Experiment gives Si3N4 (amorphous) a band gap of 5.0 eV (stoichiometric). According to DFT (r2SCAN), beta-trisilicon tetranitride [P6<sub>3</sub>/m, No. 176] has a computed band gap of 4.99 eV. According to DFT (PBEsol), tetragonal Li<sub>3</sub>Ti<sub>8</sub>O<sub>16</sub> [P-4m2, No. 115] (ε_[001] = +3%, uniaxial) has a computed band gap of 0.00 eV.